Calculated properties

When the reaction Al-N + NH3 → Al-NH2 + H-N of one molecule with one Al-N bond in AlN with an amorphous structure (at one 1.84 Å bond picked as typical, with the attacked Al bonded to 4 N, and the leaving N to 4 Al at angles of 85°, 126° and 129° to the bond, at the transition state) is calculated with r²SCAN+rVV10 (remark: a learned potential made the glass; other bonds change too; the attacked bond doesn't fully break), the Bader charge on Al at the site of attack is 2.43 e, the QTAIM charge of the leaving N atom is -2.25 e, the Bader charge q of the N from the incoming molecule is -1.54 e and the transferred-H Bader charge is 0.43 e.
We ran HSE06 (relaxed in HSE06) on one H atom captured in an O vacancy in a-InGaZnO_x (In:Ga:Zn = 10:1:1) (remark: a learned potential made the glass; not checked against measurements; leaves out levels buried in the valence band; some of its traps are shallow in r2SCAN, and may ionise in a larger cell) and found that its standard deviation over sites of the occupied Kohn-Sham defect level, charge -1 is 0.22 eV.
When a Cl atom (in Cl3Ta; bonded to Ta; accepting an H bond from O; Cl-Ta 2.37 Å) of the adsorbed product of the step O-H* + O-TaCl4* → (O)2TaCl3* + HCl (earlier: TaCl5 binds at O-H and loses Cl as HCl) on amorphous SiO2 with a surface OH density of 4.1 nm⁻² (coverage = 0.69/nm2) is calculated with HSE06 ΔSCF on r²SCAN+rVV10 geometries (remark: not checked against measurements; one small patch, and a learned potential made the glass; the surface is metastable, as it has a lower form; the product may have lower forms), the ΔEB(Cl 2p3/2) vs. the mean for inequivalent Ta-bound Cl in TaCl5(g) is -1.08 eV.
When the asymmetric 45° grain boundary (-3 0 -1)/(5 -3 4) in C11b MoSi2 is calculated with RPBE (remark: not checked against measurements), the grain boundary energy is 1.84 J/m^2.
We ran r²SCAN + transition-state theory with r²SCAN vibrations on Si on Rh's site paired with one Rh vacancy in RhSi (Pnma) (remark: this method missed its lab check on diffusion in compounds; a lower path may exist) and found that its base-10 logarithm of the a-axis defect diffusivity in cm²/s at 300 °C is -26.0.
When H trapped at a vacancy of Zr in zirconium disilicide (Cmcm, orthorhombic) (H neighboring 1 Si and 1 Zr, vacancy creation included, reference states: H2(g) for added H, elemental zirconium for removed Zr) is calculated with RPBE on rescaled r²SCAN geometries (remark: not checked against measurements), the E_sol (no ZPE) is 4.00 eV.
When the reaction tBuCOOH → O2CtBu* + H* (by O-H scission; tBuCOOH = pivalic acid) on amorphous HfO2 with 6.7 OH per nm² (1.19 nm² cell) is calculated with r²SCAN+rVV10 (remark: one patch of a glass that a learned potential made; other bonds change too), the H–O bond length of the newly formed bond in the product is 0.98 Å and the O–Hf bond length of the newly formed bond in the product is 2.41 Å.
We ran ωB97X-D3(BJ) on the gas-phase reaction H2O + Si(OH)3(Si(OH)3) → SiH(OH)3 + Si(OH)4 (second reactant: a molecular model of an oxygen vacancy, which is an Si-Si bond; surface modeled: silica) and found that its change in entropy from reactants to products at 298 K and 1 bar is 19.8 J/(mol K) and its ΣZPE(products) − ΣZPE(reactants) is 0.9 kJ mol⁻¹.
We ran r2SCAN meta-GGA on an O atom (bonded to 2 In and 1 Ga; to 1 In, 1 Ga and 1 Zn without the defect; 3.77 Å from the defect) at interstitial H (charge +1; as a hydroxyl; nearest metals In at 2.6 Å, In at 2.7 Å, Ga at 3.0 Å, Ga at 3.1 Å and Zn at 3.1 Å) in underdense amorphous InGaZnO4 of density 5.24 g/cm³ (remark: such values missed their lab check; a learned potential made the glass) and found that its C_Q (e²qQ/h) of ¹⁷O is -2.61 MHz and its electric-field-gradient (EFG) asymmetry η is 0.73.
When gaseous InH3(NMe3) (name: trihydrido(trimethylamine)indium) is calculated with binary-encounter-Bethe (BEB) theory on Hartree-Fock orbitals with an ωB97M-V threshold (remark: not checked against measurements), the total ionization cross section at an incident electron energy of 70 eV is 15.4 Å², the total ionization cross section at an incident electron energy of 100 eV is 15.1 Å², the total ionization cross section at an incident electron energy of 200 eV is 12.1 Å², the total ionization cross section at an incident electron energy of 500 eV is 7.27 Å² and the total ionization cross section at an incident electron energy of 1000 eV is 4.46 Å².
We ran optB88-vdW//PBE0-D3(BJ) on the gas-phase reaction WOCl3 → WCl3 + O (remark: not checked against measurements) and found that its molar reaction enthalpy at 298 K is 725.5 kJ mol⁻¹.
When bis(ethylcyclopentadienyl)ruthenium adsorbed on a full inhibitor layer of 1,3-dimethylimidazol-2-ylidene (bound by IMe → C5H7N2* + ½ H2; 3.4 per nm²), less one molecule per cell, on bare copper(111) (surface cell area 1.48 nm²) is calculated with transition-state theory on rev-vdW-DF2//r²SCAN+rVV10 (remark: not checked against measurements; with estimated vibrations), the activation energy of non-dissociative desorption at 250 °C (Arrhenius) is 0.62 eV, the log10 of the first-order rate constant for molecular desorption in s⁻¹ at 150 °C is 10.8 and the log10 of the first-order rate constant for molecular desorption in s⁻¹ at 250 °C is 12.3.